DFT results

Q: What does DFT-r2SCAN give for SrLuPt2 (space group Pm-3m)?
A: The crystallographic density D_x is 12.26 g/cc, the ΔE vs. competing phases is 69 meV atom⁻¹, the E_coh per atom is 5.44 eV/atom and the D(E_F) is 0.44 per eV per atom.

Task: estimate the r2SCAN+rVV10 result for HfGeTe (space group P4/nmm).
Answer: crystallographic density D_x 9.17 g/cc, ΔE vs. competing phases -33 meV atom⁻¹, E_coh per atom 5.20 eV/atom and D(E_F) 0.19 per eV per atom
Experiment gives HfGeTe (P4/nmm) a density of 9.88 g/cm³ (tetragonal, X-ray density).

Task: estimate the DFT-r2SCAN result for LaRh6P4 (space group P-6).
Answer: crystallographic density D_x 9.08 g/cc, ΔE vs. competing phases 78 meV atom⁻¹, E_coh per atom 5.50 eV/atom and D(E_F) 0.43 per eV per atom

Task: estimate the DFT-r2SCAN result for LaPtP (space group P-6m2).
Answer: crystallographic density D_x 9.53 g/cc, ΔE vs. competing phases 6 meV atom⁻¹, E_coh per atom 5.88 eV/atom and D(E_F) 0.39 per eV per atom

Task: estimate the DFT-r2SCAN result for BaSiO3 (space group R-3m).
Answer: crystallographic density D_x 5.98 g/cc, ΔE vs. competing phases 256 meV atom⁻¹ and E_coh per atom 6.03 eV/atom
As measured, BaSiO3 (monoclinic) has a density of 4.4 g/cm³.

Q: What does r2SCAN+rVV10 give for ZrGeTe3 (space group R-3)?
A: The crystallographic density D_x is 5.91 g/cc, the E_coh per atom is 4.04 eV/atom and the D(E_F) is 0.046 per eV per atom.

Q: What does r2SCAN+rVV10 give for CuFe2S6 (space group Pmn2_1)?
A: The crystallographic density D_x is 4.75 g/cc, the ΔE vs. competing phases is 39 meV atom⁻¹, the E_coh per atom is 4.02 eV/atom and the D(E_F) is 0.18 per eV per atom.

Task: estimate the DFT-r2SCAN result for YPd2P2 (space group I4/mmm).
Answer: crystallographic density D_x 7.34 g/cc, ΔE vs. competing phases 46 meV atom⁻¹, E_coh per atom 4.84 eV/atom and D(E_F) 0.24 per eV per atom

Q: What does r2SCAN+rVV10 give for GaI (space group Fm-3m)?
A: The crystallographic density D_x is 4.75 g/cc and the E_coh per atom is 2.50 eV/atom.

Q: What does DFT-r2SCAN give for Ba2Pd2Cd (space group Immm)?
A: The crystallographic density D_x is 7.10 g/cc, the ΔE vs. competing phases is 31 meV atom⁻¹, the E_coh per atom is 3.21 eV/atom and the D(E_F) is 0.73 per eV per atom.

Q: What does DFT-r2SCAN give for Ba2Ca2GeSbF (space group I4mm)?
A: The crystallographic density D_x is 4.50 g/cc, the ΔE vs. competing phases is 3 meV atom⁻¹, the E_coh per atom is 3.91 eV/atom and the D(E_F) is 0.01 per eV per atom.

Task: estimate the r2SCAN+rVV10 result for Cs2Cu(SH)S (space group C2/m).
Answer: crystallographic density D_x 3.51 g/cc, ΔE vs. competing phases 30 meV atom⁻¹ and E_coh per atom 3.27 eV/atom

Task: estimate the DFT-r2SCAN result for KTh3As4 (space group R-3m).
Answer: crystallographic density D_x 7.21 g/cc, ΔE vs. competing phases -10 meV atom⁻¹, E_coh per atom 5.16 eV/atom and D(E_F) 0.28 per eV per atom

Q: What does DFT-PBE give for Th2Ni5Ru3P (space group Amm2)?
A: The crystallographic density D_x is 10.59 g/cc, the ΔE vs. competing phases is 57 meV atom⁻¹, the E_coh per atom is 5.94 eV/atom and the D(E_F) is 0.94 per eV per atom.

Task: estimate the DFT-r2SCAN result for PtIn (space group P2_13).
Answer: crystallographic density D_x 14.32 g/cc, E_coh per atom 4.57 eV/atom and D(E_F) 0.277 per eV per atom

Task: estimate the DFT-r2SCAN result for Sr3O(CO4) (space group Pnma) (spin-unpolarized).
Answer: crystallographic density D_x 4.84 g/cc and E_coh per atom 5.64 eV/atom